Nb3Ti5C2N6 [Pm, no. 6] | HSE12s | density of states within about 0.4 eV of the Fermi energy 0.311 states/eV per atom
L12 AuCu3 [Pm-3m] | LDA | density of states within about 0.4 eV of the Fermi energy 0.291 states/eV per atom
yttrium hexaboride [Pm-3m, no. 221], K atom occupying an Y lattice site (KY), 1 in 4 | PBEsol | density of states within about 0.4 eV of the Fermi energy 0.087 states/eV per atom
In2BiSe [Fddd] | AM05 | density of states within about 0.4 eV of the Fermi energy 0.334 states/eV per atom